Q: What does r²SCAN+U and HSE06 give for CsCrV<sub>2</sub>O<sub>7</sub> [P2/c]?
A: The static ε<sub>r</sub> is 12.9.

Q: What does DFT (r2SCAN) give for Ruddlesden–Popper Na<sub>2</sub>La<sub>2</sub>Ti<sub>3</sub>O<sub>10</sub>?
A: The static ε<sub>r</sub> is 124.0.